Computed values

Compound, Symmetry, Case, Method, Remark, Result
Sr2ZnAs2, No. 36, p-type carriers, HSE06 with spin–orbit coupling, -, maximum power factor divided by relaxation time at room temperature 4.5 ×10¹⁰ W/(m K² s); maximum power factor divided by relaxation time at 600 K 14 ×10¹⁰ W/(m K² s); maximum power factor divided by relaxation time at 900 K 26 ×10¹⁰ W/(m K² s)
AgBiO2, No. 11, mobile electrons, r2SCAN with spin–orbit coupling, -, maximum power factor divided by relaxation time at room temperature 3.9 ×10¹⁰ W/(m K² s); maximum power factor divided by relaxation time at 600 K 14 ×10¹⁰ W/(m K² s); maximum power factor divided by relaxation time at 900 K 26 ×10¹⁰ W/(m K² s)
SrIn2O4, Pnma, holes, r2SCAN with spin–orbit coupling, -, maximum power factor divided by relaxation time at room temperature 26 ×10¹⁰ W/(m K² s); maximum power factor divided by relaxation time at 600 K 29 ×10¹⁰ W/(m K² s); maximum power factor divided by relaxation time at 900 K 28 ×10¹⁰ W/(m K² s)
CdZnS2, Pmc21, holes, HSE06 with spin–orbit coupling, -, maximum power factor divided by relaxation time at room temperature 9.6 ×10¹⁰ W/(m K² s); maximum power factor divided by relaxation time at 600 K 30 ×10¹⁰ W/(m K² s); maximum power factor divided by relaxation time at 900 K 53 ×10¹⁰ W/(m K² s)
half-Heusler VRuSb, -, p-type carriers, r2SCAN with spin–orbit coupling, "The undoped crystal's own electrons and holes change the coefficient by 10 μV/K or more up to 10¹⁹ per cm³ at 600 K and up to 10²⁰ at 900 K, and the second set's often at heavier doping and lower temperature too. Those values, of which some even have their sign reversed, hang on the gap, and on giving electrons and holes the same relaxation time. HSE06 gives these bands a gap of 1.05 eV", maximum power factor divided by relaxation time at room temperature 28 ×10¹⁰ W/(m K² s); maximum power factor divided by relaxation time at 600 K 80 ×10¹⁰ W/(m K² s); maximum power factor divided by relaxation time at 900 K 130 ×10¹⁰ W/(m K² s)
CsCl-type thallium monoiodide, No. 221, p-type carriers, r2SCAN with spin–orbit coupling, "The undoped crystal's own electrons and holes change the coefficient by 10 μV/K or more up to 10¹⁸ per cm³ at 900 K, and the second set's often at heavier doping and lower temperature too. Those values hang on the gap, and on giving electrons and holes the same relaxation time. r2SCAN usually makes a gap too narrow. HSE06 gives these bands a gap of 1.26 eV", maximum power factor divided by relaxation time at room temperature 82 ×10¹⁰ W/(m K² s); maximum power factor divided by relaxation time at 600 K 130 ×10¹⁰ W/(m K² s); maximum power factor divided by relaxation time at 900 K 160 ×10¹⁰ W/(m K² s)
AgBiMo4O14, No. 79, mobile electrons, r2SCAN with spin–orbit coupling, -, maximum power factor divided by relaxation time at room temperature 6.5 ×10¹⁰ W/(m K² s); maximum power factor divided by relaxation time at 600 K 9.9 ×10¹⁰ W/(m K² s); maximum power factor divided by relaxation time at 900 K 10 ×10¹⁰ W/(m K² s)
2H delafossite copper aluminum dioxide, -, p-type carriers, HSE06 with spin–orbit coupling, -, maximum power factor divided by relaxation time at room temperature 50 ×10¹⁰ W/(m K² s); maximum power factor divided by relaxation time at 600 K 90 ×10¹⁰ W/(m K² s); maximum power factor divided by relaxation time at 900 K 110 ×10¹⁰ W/(m K² s)
KNaSe, No. 62, p-type carriers, r2SCAN with spin–orbit coupling, -, maximum power factor divided by relaxation time at room temperature 7.4 ×10¹⁰ W/(m K² s); maximum power factor divided by relaxation time at 600 K 14 ×10¹⁰ W/(m K² s); maximum power factor divided by relaxation time at 900 K 18 ×10¹⁰ W/(m K² s)
Sr2PN3, No. 64, mobile electrons, r2SCAN with spin–orbit coupling, -, largest ratio of power factor to scattering time at room temperature with a thermopower of at least 100 μV/K in magnitude 6.6 ×10¹⁰ W/(m K² s)
Mg2Te3O8, No. 15, mobile electrons, r2SCAN with spin–orbit coupling, -, maximum power factor divided by relaxation time at room temperature 14 ×10¹⁰ W/(m K² s); maximum power factor divided by relaxation time at 600 K 24 ×10¹⁰ W/(m K² s); maximum power factor divided by relaxation time at 900 K 28 ×10¹⁰ W/(m K² s)
KZnB3O6, P-1, electrons, HSE06 with spin–orbit coupling, -, maximum power factor divided by relaxation time at room temperature 3.2 ×10¹⁰ W/(m K² s); maximum power factor divided by relaxation time at 600 K 8.9 ×10¹⁰ W/(m K² s); maximum power factor divided by relaxation time at 900 K 16 ×10¹⁰ W/(m K² s)
InNbB2O6, Pmn21, electrons, r2SCAN with spin–orbit coupling, -, largest ratio of power factor to scattering time at room temperature with a thermopower of at least 100 μV/K in magnitude 4.7 ×10¹⁰ W/(m K² s)
Ag2CdSiTe3S, No. 8, p-type carriers, HSE06 with spin–orbit coupling, -, maximum power factor divided by relaxation time at room temperature 9.3 ×10¹⁰ W/(m K² s); maximum power factor divided by relaxation time at 600 K 28 ×10¹⁰ W/(m K² s); maximum power factor divided by relaxation time at 900 K 44 ×10¹⁰ W/(m K² s)
RbCdBr3, Pnma, holes, r2SCAN with spin–orbit coupling, -, maximum power factor divided by relaxation time at room temperature 11 ×10¹⁰ W/(m K² s); maximum power factor divided by relaxation time at 600 K 17 ×10¹⁰ W/(m K² s); maximum power factor divided by relaxation time at 900 K 18 ×10¹⁰ W/(m K² s)
CaHPO4, P1, holes, r2SCAN with spin–orbit coupling, "The holes are so heavy that they may hop rather than move in bands, which the calculation assumes", maximum power factor divided by relaxation time at room temperature 3.5 ×10¹⁰ W/(m K² s); maximum power factor divided by relaxation time at 600 K 3.0 ×10¹⁰ W/(m K² s); maximum power factor divided by relaxation time at 900 K 3.4 ×10¹⁰ W/(m K² s)
Cu2GaBS4, No. 82, mobile electrons, HSE06 with spin–orbit coupling, -, maximum power factor divided by relaxation time at room temperature 15 ×10¹⁰ W/(m K² s); maximum power factor divided by relaxation time at 600 K 44 ×10¹⁰ W/(m K² s); maximum power factor divided by relaxation time at 900 K 72 ×10¹⁰ W/(m K² s)
Ca6GaN5, P63/mcm, electrons, r2SCAN with spin–orbit coupling, "The undoped crystal's own electrons and holes change the coefficient by 10 μV/K or more up to 10¹⁸ per cm³ at 900 K, and the second set's often at heavier doping and lower temperature too. Those values hang on the gap, and on giving electrons and holes the same relaxation time. r2SCAN usually makes a gap too narrow. HSE06 gives these bands a gap of 1.63 eV", maximum power factor divided by relaxation time at room temperature 2.5 ×10¹⁰ W/(m K² s); maximum power factor divided by relaxation time at 600 K 7.0 ×10¹⁰ W/(m K² s); maximum power factor divided by relaxation time at 900 K 13 ×10¹⁰ W/(m K² s)
MgZnSeS, No. 156, mobile electrons, r2SCAN with spin–orbit coupling, -, maximum power factor divided by relaxation time at room temperature 1.9 ×10¹⁰ W/(m K² s); maximum power factor divided by relaxation time at 600 K 5.1 ×10¹⁰ W/(m K² s); maximum power factor divided by relaxation time at 900 K 9.1 ×10¹⁰ W/(m K² s)
MgSnAsP, No. 24, mobile electrons, r2SCAN with spin–orbit coupling, -, largest ratio of power factor to scattering time at room temperature with a thermopower of at least 100 μV/K in magnitude 1.4 ×10¹⁰ W/(m K² s)
CsCa(CO3)F, P-62m, electrons, r2SCAN with spin–orbit coupling, -, maximum power factor divided by relaxation time at room temperature 3.1 ×10¹⁰ W/(m K² s); maximum power factor divided by relaxation time at 600 K 8.2 ×10¹⁰ W/(m K² s); maximum power factor divided by relaxation time at 900 K 13 ×10¹⁰ W/(m K² s)
K2P3, No. 69, mobile electrons, r2SCAN with spin–orbit coupling, "The undoped crystal's own electrons and holes change the coefficient by 10 μV/K or more up to 10¹⁸ per cm³ at 900 K, and the second set's often at heavier doping and lower temperature too. Those values hang on the gap, and on giving electrons and holes the same relaxation time. r2SCAN usually makes a gap too narrow. HSE06 gives these bands a gap of 1.28 eV", largest ratio of power factor to scattering time at room temperature with a thermopower of at least 100 μV/K in magnitude 4.5 ×10¹⁰ W/(m K² s); largest ratio of power factor to scattering time at 600 K with a thermopower of at least 100 μV/K in magnitude 18 ×10¹⁰ W/(m K² s)
CaPO3F·2H2O, P-1, holes, HSE06 with spin–orbit coupling, "The holes are so heavy that they may hop rather than move in bands, which the calculation assumes", maximum power factor divided by relaxation time at room temperature 8.3 ×10¹⁰ W/(m K² s); maximum power factor divided by relaxation time at 600 K 8.3 ×10¹⁰ W/(m K² s); maximum power factor divided by relaxation time at 900 K 8.0 ×10¹⁰ W/(m K² s)
Na3RuH7, P42/mnm, holes, HSE06 with spin–orbit coupling, "The holes are so heavy that they may hop rather than move in bands, which the calculation assumes", maximum power factor divided by relaxation time at room temperature 3.1 ×10¹⁰ W/(m K² s); maximum power factor divided by relaxation time at 600 K 3.1 ×10¹⁰ W/(m K² s); maximum power factor divided by relaxation time at 900 K 2.9 ×10¹⁰ W/(m K² s)